First-principles data

Q: What does r2SCAN meta-GGA give for BaPbF4 [P4/mmm]?
A: The formation energy is -3.36 eV atom⁻¹.

Q: What does r2SCAN+D4 give for Li2(NH3)CN2 [P1]?
A: The calculated band gap Eg is 3.41 eV.

Task: estimate the PBEsol with the coupling to phonons result for Sc2ZrC2 [R-3m].
Answer: electronic heat capacity coefficient γel 5.96 mJ/(mol K²)

Q: What does r2SCAN, at 0 K, by one route give for ordered NaCd0.5Zn0.5F3 [P2_1/c]?
A: The spontaneous electric polarisation (Ps) is 0.0 μC/cm2.

Q: What does Boltzmann transport at a constant relaxation time (r2SCAN's bands fitted to HSE06's, with spin-orbit coupling) give for LiLuTe2 [P-3m1] (temperature: 600, bands: hse06, doping: 20)?
A: The thermopower at 600 K for hole doping of 10²⁰ cm⁻³ within the constant scattering time approximation is 169 uV/K, the conductivity effective mass at a hole concentration of 10²⁰ cm⁻³ and 600 K is 0.48 m₀, the p-type Fermi surface complexity factor Nv*K* at 10²⁰ cm⁻³ and 600 K is 2.1, the p-type power factor maximised over carrier concentration at 600 K for a 10 fs scattering time is 17.9 μW/(cm K²), the doping-optimized p-type power factor along the most favorable axis at 600 K for a 10 fs scattering time is 21.1 μW/(cm K²) and the peak σS² along the most favourable axis relative to σS² along the least favourable axis at equal p-type doping (600 K) is 1.8.

Q: What does r2SCAN meta-GGA give for L10 AgAu [P4/mmm]?
A: The crystal density is 14.58 g/cc, the decomposition energy ΔEd (compound minus competing phases) is -6 meV/atom, the cohesive energy (E_coh) is 3.22 eV atom⁻¹ and the N(EF) is 0.26 per eV per atom.

Q: What does r2SCAN+rVV10 give for MgF2 [C2/m]?
A: The magnetization M is 0.00 μB per atom.

Task: estimate the DFT (PBEsol) result for Li2ScBi [Fm-3m] (wavelength: 300, thickness: 10).
Answer: CIE b* 10, chroma C* 25, α_sol (flat surface) 40 %, light transmittance τv of a layer of thickness 10 nm under daylight illumination 54 %, width of the hyperbolic energy window 0.00 eV and ΔR between polarizations at 300 nm 0 points